Computed values

PET-OMat-S (machine-learned potential) run on As1 Ba4 Sb3 in P1 finished: cell volume per atom = 39.5 Å^3/atom